First-principles data

| crystal | symmetry | case | functional | remark | result |
|---|---|---|---|---|---|
| a-Ga-Zn-O (cation ratio Ga:Zn = 2:1) | - | metal with a share of the trapped electrons at interstitial H (charge -1; with two electrons trapped on metals) | r2SCAN ΔSCF | not checked against measurements; a learned potential made the glass; some sites aren't minima in HSE06; most sites include a lasting rearrangement of the glass | scatter (1σ) of the core-level Ga 2p binding-energy shift (over 39 sites where that is Ga) 0.25 eV |
| otherwise unpassivated GaN(11-20) surface | - | reaction NH3(g) + C2H5* → NH2* + C2H6(g) (exchange with a surface group; the molecule's H atom bonds to the surface group's C atom, and the rest of the molecule stays on the surface) at a surface Ga atom, H on an adjacent N, 1.14 nm² surface cell | rev-vdW-DF2//r2SCAN+rVV10 | not checked against measurements; the barrier may be largely the molecule's release from another site | transition-state energy (relative to the separated reactants) 0.16 eV; reverse barrier (from the adsorbed products) 0.24 eV |
| monoclinic ZrO2 | P21/c | Ca on Zr's site next to F on O's site, charge 0, spin 1/2, on the O site with 3 Zr at a mean 2.09 Å, about C1 symmetry, nucleus: Ca with 1 F at 2.23 Å and 6 O at 2.26 to 2.40 Å, part of the defect, 2.36 Å from the atom with the most spin | HSE06 | this charge is never the stable one; the isotropic part lacks core polarization | isotropic ⁴³Ca hyperfine coupling a -10.6 MHz; axial ⁴³Ca hyperfine coupling b (A∥ = a + 2b) -2.46 MHz |
| reaction Ru(C2H5)Cp(CO)2* + O* → Ru(CH3CH)Cp(CO)2* + OH* on Ru(10-15) precovered with 5.9 O per nm² | - | lateral cell area: 1.69 nm² | rev-vdW-DF2 | this method missed its lab check on clean surfaces' barriers; the layer rearranges into a higher form than its reference, and a lower one may exist; the search may have missed a lower arrangement of the layer; the clean surface's cell may differ in width; it binds differently on the clean surface | energy of the transition state less that on the clean surface, both relative to the gas 0.33 eV |